Ta2 Te1 [C2/m]
functional: DFT (r2SCAN)
first-neighbor distance r(Ta–Ta): 2.77 Å
minimum tantalum–tellurium bond distance d_min: 2.79 Å

Ir1 La3 Si3 [C2/m]
functional: DFT (r2SCAN)
net spin moment: 0.00 μ_B/atom

Br6 Ho1 Na1 Sr1 [P3̄1c]
functional: r2SCAN+rVV10
Ho 5d electron count per atom (filled states): 1.7
Br 4p electron count per atom (filled states): 5.6
centroid of the occupied Br 4p PDOS (E_VBM = 0): -1.29 eV

C3 Ga3 Nb4 Zr2 [C2/c]
functional: DFT (r2SCAN)
average Bader charge of Zr: 1.62 e
average Bader charge of Nb: 1.26 e
average Bader charge of Ga: -0.82 e
average Bader charge of C: -1.94 e

ScPtGaSi [C2/m]
functional: DFT (r2SCAN)
E_form: -0.93 eV atom⁻¹

SrAl2C2 [P-3m1]
functional: DFT (r2SCAN)
slope of Eg versus pressure: -0.2 meV/GPa
theoretical band-gap deformation potential dE_g/d ln V: 0.02 eV
theoretical direct-gap volume deformation potential aV: 0.47 eV
K: 122 GPa

Ca2CrAsO6 [P21/m]
functional: r2SCAN+U
modulus of rigidity (G): 105 GPa
E: 265 GPa
Poisson's ratio ν: 0.26
density: 4.75 g/cc
K: 183 GPa
elastic anisotropy (universal index): 0.11

Al3 Ge1 Pt4 Sr2 [P4̄m2]
functional: DFT (r2SCAN)
hyperbolic bandwidth: 0.00 eV
avg. Im ε_inter for λ from 800 to 2500 nm: 36

Ag3 Br4 Na1 [I4̄2m]
functional: r2SCAN+rVV10
distance to the convex hull: 94 meV/atom
E_coh per atom: 2.75 eV atom⁻¹
density: 4.51 g/cc

Mg1 Ni2 Zr1 [P4/mmm]
functional: DFT (r2SCAN)
ε2^inter(3 eV): 13
ε2^inter(5 eV): 8.0

Pd20 Sb7 [R3̄]
functional: DFT (r2SCAN)
modulus of rigidity (G): 30.1 GPa
E: 84.7 GPa
Poisson's ratio ν: 0.41
density: 11.1 g/cc
K: 153 GPa
elastic anisotropy (universal index): 0.43
expt.: density = 11.3 g/cm³ (rhombohedral, X-ray diffraction)

Li3Y2ScS6 [C2/m]
functional: DFT (r2SCAN)
Y 4d electron count per atom (filled states): 1.8
Sc 3d electron count per atom (filled states): 1.6
S 3p electron count per atom (filled states): 4.9
centroid of the occupied S 3p PDOS (E_VBM = 0): -1.85 eV

Ga1 In2 Pd4 Sr1 [R3̄m]
functional: DFT (r2SCAN)
ρλ product along the least favorable axis: 22.8 ×10⁻¹⁶ Ω m²

Ag4 Ca2 Sr3 [C2/m]
functional: DFT (r2SCAN)
principal EFG component Vzz at the Ca site: 3.78 ×10²¹ V/m²
asymmetry parameter of the electric field gradient at Ca: 0.14
abs(CQ) for Ca: 3.73 MHz
frequency of the uppermost Ca NQR line: 0.797 MHz

Ca2 Ge3 In1 Pd4 [P4̄m2]
functional: DFT (r2SCAN)
Ge 4s electron count per atom (filled states): 1.5
EF-referenced center of mass of the occupied Ge 4s partial DOS: -8.85 eV
Ge 4p electron count per atom (filled states): 3.1
EF-referenced center of mass of the occupied Ge 4p partial DOS: -3.17 eV

Ba2 In3 Ni2 [C2/m]
functional: DFT (r2SCAN)
average Bader charge of Ba: 1.10 e
average Bader charge of Ni: -0.61 e
average Bader charge of In: -0.32 e

Na₄Ga₃Ge₃O₁₂Br sodalite
functional: DFT (r2SCAN)
me* (DOS): 0.44 m0
Nc at 300 K: 7.4e+18 per cm³
CB1–CB2 separation: 1.76 eV
mh: 48 m0
mh* (DOS): 30 m0
effective density of states in the valence band at 300 K: 4.1e+21 per cm³

C1 Sb2 Ti4 [Pbam]
functional: DFT (r2SCAN)
ρλ product along the least favorable axis: 31.5 ×10⁻¹⁶ Ω m²

neptunium tetrabromide (NpBr₄) [C2/m]
functional: r2SCAN+rVV10 shifted to the HSE06 gap
theoretical absorption onset energy minus bandgap: 0.19 eV
absorption threshold for vertical transitions at α = 10 μm⁻¹: 2.81 eV
absorption coefficient at 589 nm from direct transitions: 0.00 per μm
photovoltaic efficiency limit of a 0.5 μm film from direct optical transitions: 15.8 %

yttrium oxyorthogermanate (Y₂GeO₅) [Pnma]
functional: DFT (r2SCAN)
bulk modulus K: 152 GPa

Cu9 La2 Y1 [R3̄m]
functional: DFT (r2SCAN)
ε2^inter(0.5 eV): 134
ε2^inter(0.75 eV): 70
ε2^inter(1 eV): 51
ε2^inter(1.25 eV): 38
ε2^inter(1.5 eV): 28
ε2^inter(2 eV): 16

Co5 Sc4 Ti1 [P4/mmm]
functional: DFT (r2SCAN)
magnetisation μ0M: 0.13 T
spin polarization of the density of states at the Fermi level: 36 %

Ca2Zn5Al [Cmcm]
functional: DFT (r2SCAN)
volume: 19.8 Å³ per atom

Ta1 Ti1 W1 [P3m1]
functional: DFT (r2SCAN)
E_form: -0.03 eV atom⁻¹